With SCAN, we obtain for Cs$_2$PdS$_2$ (space group Immm) a harmonic average of the effective mass of holes over crystal directions of 1.226 m₀.
Calculations on LuScS$_2$O$_6$ClF (space group Pm) with r²SCAN (remark: doubtful) yield a harmonic average of the effective mass of holes over crystal directions of 3.119 m₀.
With PBEsol+D3(BJ), we obtain for Ge4SF6 (space group R3) a harmonic average of the effective mass of holes over crystal directions of 1.273 m₀.
Calculations on BeSiBiSb (space group Cc) with GGA-PBEsol (remark: doubtful: the gap is so narrow that the bands may be inverted) yield a harmonic average of the effective mass of holes over crystal directions of 0.175 m₀.